{"compound": "amorphous InGaZnO4 (cooled at 270 K/ps)", "system": "O atom (bonded to 1 In and 2 Zn; 3.69 Å from the defect) at an O vacancy holding two H (charge +2; as one H on metal and a hydroxyl; the missing O was bonded to 3 Zn; nearest metals Zn at 1.8 Å, Zn at 2.2 Å, Zn at 2.5 Å, Zn at 3.2 Å and In at 3.7 Å)", "method": "HSE06 on r2SCAN geometries", "remark": "such values missed their lab check; a learned potential made the glass", "¹⁷O C_Q [MHz]": 4.78}